{"formula": "Ag2Te2Se", "sg": "C2/m", "case": "-1.5% biaxial strain in the (001) plane", "xc": "LAK", "density of states within about 0.2 eV of the Fermi level [states/eV per atom]": 0.488}
{"formula": "Fe2Co", "sg": "P-3m1", "case": "+2.4% biaxial strain in the (0001) plane, other dimensions held", "xc": "TM", "density of states within about 0.2 eV of the Fermi level [states/eV per atom]": 0.491, "mean Fermi velocity [10⁵ m/s]": 5.062, "spin polarisation near the Fermi level [%]": -38.54, "largest spin moment on one atom [μB]": 2.589}
{"formula": "NiCuAl", "sg": "Imma", "case": "at 3 GPa", "xc": "r2SCAN meta-GGA", "density of states within about 0.2 eV of the Fermi level [states/eV per atom]": 0.475}
{"formula": "Y2TaNb3Ge4", "sg": "C222", "xc": "r2SCAN meta-GGA", "density of states within about 0.2 eV of the Fermi level [states/eV per atom]": 0.310}
{"formula": "Ag2Cu5", "sg": "I4/mmm", "xc": "DFT-LDA", "density of states within about 0.2 eV of the Fermi level [states/eV per atom]": 0.288}
{"formula": "W2VS5Te", "sg": "P3m1", "xc": "rVV10", "density of states within about 0.2 eV of the Fermi level [states/eV per atom]": 0.228, "spin polarisation near the Fermi level [%]": -65.85, "shear modulus (Hill average) [GPa]": 32.87, "Young's modulus (Hill average) [GPa]": 82.11, "elastic constant C11 [GPa]": 191.3, "elastic constant C12 [GPa]": 46.17}
{"formula": "Fe5RuPd4", "sg": "Cmmm", "xc": "v2-sregTM", "density of states within about 0.2 eV of the Fermi level [states/eV per atom]": 0.863, "spin polarisation near the Fermi level [%]": -16.36, "largest spin moment on one atom [μB]": 2.951}
{"formula": "Ag3In2Sn2", "sg": "I4mm", "case": "+2% biaxial strain parallel to (001), zero out-of-plane strain", "xc": "DFT (PBEsol)", "density of states within about 0.2 eV of the Fermi level [states/eV per atom]": 0.333, "energy relative to the unstrained cell [meV/atom]": 6.860, "mean in-plane stress, positive in tension [GPa]": 2.473}
{"formula": "NbMoCr2N2", "sg": "P4mm", "case": "ε_biax = -1.5% in the (001) plane", "xc": "TPSS", "density of states within about 0.2 eV of the Fermi level [states/eV per atom]": 0.383}
{"formula": "CaPdAu", "sg": "Imma", "case": "on the lattice of CaPdCu", "xc": "r2SCAN meta-GGA", "density of states within about 0.2 eV of the Fermi level [states/eV per atom]": 0.251}
{"formula": "orthorhombic RhGe", "xc": "AM05", "density of states within about 0.2 eV of the Fermi level [states/eV per atom]": 0.418}
{"formula": "Y2Ni4AlSi3", "sg": "P-4m2", "case": "+1.6% biaxial strain in the (001) plane", "xc": "HSE06 hybrid DFT", "remark": "doubtful", "density of states within about 0.2 eV of the Fermi level [states/eV per atom]": 0.388}
{"formula": "NiPd2In3", "sg": "P3m1", "xc": "r2SCAN meta-GGA", "density of states within about 0.2 eV of the Fermi level [states/eV per atom]": 0.442}
{"formula": "Sr2PtCoSi2", "sg": "P-4m2", "case": "ε_biax = -0.8% in the (001) plane", "xc": "SCAN", "density of states within about 0.2 eV of the Fermi level [states/eV per atom]": 0.352}
{"formula": "Mo4IrRhCu2", "sg": "P4/mmm", "case": "-3% biaxial strain in the (001) plane", "xc": "GAM", "density of states within about 0.2 eV of the Fermi level [states/eV per atom]": 1.093, "energy relative to the unstrained cell [meV/atom]": 32.00, "mean in-plane stress, positive in tension [GPa]": -12.80}
{"formula": "ReHfSe4", "sg": "Cmmm", "xc": "r2SCAN meta-GGA", "density of states within about 0.2 eV of the Fermi level [states/eV per atom]": 0.502, "spin polarisation near the Fermi level [%]": -11.55, "largest spin moment on one atom [μB]": 1.491}
{"formula": "PbSnCdSe3", "sg": "I4mm", "xc": "WC", "density of states within about 0.2 eV of the Fermi level [states/eV per atom]": 0.069}
{"formula": "Sr2AuZn", "sg": "P21/m", "case": "+1.5% biaxial strain in the (001) plane", "xc": "BEEF-vdW", "density of states within about 0.2 eV of the Fermi level [states/eV per atom]": 0.680}
{"formula": "Mg2Zr2AgPdIn2", "sg": "P-4m2", "xc": "WC", "density of states within about 0.2 eV of the Fermi level [states/eV per atom]": 0.420}
{"formula": "Y3PSb2", "sg": "P-3m1", "xc": "LAK", "density of states within about 0.2 eV of the Fermi level [states/eV per atom]": 0.126}
{"formula": "YInCu2O2Se2", "sg": "P4mm", "xc": "SCAN+rVV10", "density of states within about 0.2 eV of the Fermi level [states/eV per atom]": 0.197}
{"formula": "Fe2Si", "sg": "P-3m1", "case": "uniaxially strained by +0.8% along [0001]", "xc": "HSE06 hybrid DFT", "density of states within about 0.2 eV of the Fermi level [states/eV per atom]": 0.333, "spin polarisation near the Fermi level [%]": -23.61, "largest spin moment on one atom [μB]": 2.983}
{"formula": "SnSe", "sg": "Pm-3m", "xc": "rSCAN", "density of states within about 0.2 eV of the Fermi level [states/eV per atom]": 0.482, "mean Fermi velocity [10⁵ m/s]": 6.674}
{"formula": "HfVS2Se2", "sg": "P-3m1", "xc": "r2SCAN+SOC", "density of states within about 0.2 eV of the Fermi level [states/eV per atom]": 0.296, "largest spin moment on one atom [μB]": 1.436, "largest orbital moment on one atom, in size [μB]": 0.037}
{"formula": "HfMnCoRh", "sg": "F-43m", "case": "+1% uniaxial deformation along [001], cell otherwise fixed", "xc": "DFT (PBEsol)", "density of states within about 0.2 eV of the Fermi level [states/eV per atom]": 0.527, "mean Fermi velocity [10⁵ m/s]": 3.128, "spin polarisation near the Fermi level [%]": 12.20, "largest spin moment on one atom [μB]": 3.443, "energy relative to the unstrained cell [meV/atom]": 0.884, "uniaxial stress, positive in tension [GPa]": 2.079}
{"formula": "Pt4CoCu5", "sg": "C2/m", "xc": "LDA+SOC", "density of states within about 0.2 eV of the Fermi level [states/eV per atom]": 0.947, "largest spin moment on one atom [μB]": 1.762, "largest orbital moment on one atom, in size [μB]": 0.054}
{"formula": "ZrPd2NiSi4", "sg": "Pm", "case": "+2.25% biaxial strain parallel to (100), zero out-of-plane strain", "xc": "MS-B86bl", "density of states within about 0.2 eV of the Fermi level [states/eV per atom]": 0.448}
{"formula": "Ti3Mo", "sg": "Imma", "xc": "rVV10", "remark": "doubtful: the average over energy may be far from the value at the Fermi level itself, and can even change the other way", "density of states within about 0.2 eV of the Fermi level [states/eV per atom]": 1.255}
{"formula": "Mn2CoPt2Ni3", "sg": "Amm2", "xc": "DFT (PBEsol)", "density of states within about 0.2 eV of the Fermi level [states/eV per atom]": 1.032, "spin polarisation near the Fermi level [%]": 19.00, "largest spin moment on one atom [μB]": 3.084}
{"formula": "MgLa3Ru", "sg": "Pm-3m", "case": "lattice parameters set to MgLa3Fe values", "xc": "rSCAN", "density of states within about 0.2 eV of the Fermi level [states/eV per atom]": 0.947}
{"formula": "InAl3Se2Te4", "sg": "Imm2", "case": "lattice parameters set to InSb3Se2Te4 values", "xc": "r2SCAN meta-GGA", "remark": "doubtful: a control may not isolate what it is meant to, or may not be quite as described", "density of states within about 0.2 eV of the Fermi level [states/eV per atom]": 0.457}
{"formula": "Na2Sc2As2O", "sg": "I4/mmm", "xc": "DFT-LDA", "density of states within about 0.2 eV of the Fermi level [states/eV per atom]": 0.123}